Computed values

WS2, In substituting for W in a sheet, 1 in 12 / DFT (LDA) / work function 5.66 eV
RuHfSr2O6 (space group I4/m, #87), F-on-O substitution (FO) (6-fold site), x_F = 4.17% / DFT (LDA) / maximum site-projected spin moment 0.925 Bohr magnetons